YCo5 [P6/mmm], -1.5% uniaxial strain along [0001] by SevenNet-0 (machine-learned potential) -> energy relative to the unstrained cell 1.677 meV/atom, uniaxial stress, positive in tension -2.577 GPa
HfMoSi [#62], [100], [010] shear strain component = +2.25% by MACE-MPA-0 (machine-learned potential) -> energy relative to the unstrained cell 3.588 meV/atom, shear stress 3.086 GPa
TiSiO4 (titanium orthosilicate) [#65], -0.75% equibiaxial strain in (001) by vdW-DF-cx -> energy relative to the unstrained cell 1.473 meV/atom, mean in-plane stress, positive in tension -3.433 GPa
monoclinic dicopper tin trisulfide, -0.8% equibiaxial strain in (100) by GGA-PBEsol -> energy relative to the unstrained cell 1.249 meV/atom, mean in-plane stress, positive in tension -1.156 GPa
β-gallium sesquioxide [#12], under biaxial strain of +4.5% in the (001) plane, other dimensions fixed by MACE-MPA-0+D3(BJ) (machine-learned potential) -> energy relative to the unstrained cell 46.37 meV/atom, mean in-plane stress, positive in tension 14.09 GPa
Fe5Mo3 [#229], under biaxial strain of +3.6% in the (111) plane, other dimensions fixed by SevenNet-l3i5 (machine-learned potential) -> energy relative to the unstrained cell 48.44 meV/atom, mean in-plane stress, positive in tension 15.09 GPa
TaNbO5 [#10], -1.2% equibiaxial strain in (001) by r2SCAN meta-GGA -> energy relative to the unstrained cell 1.377 meV/atom, mean in-plane stress, positive in tension -0.802 GPa
B1 zirconium(IV) carbide, +1.6% equibiaxial strain in (110) by PET-MAD-S 1.6 (machine-learned potential) -> energy relative to the unstrained cell 9.480 meV/atom, mean in-plane stress, positive in tension 7.134 GPa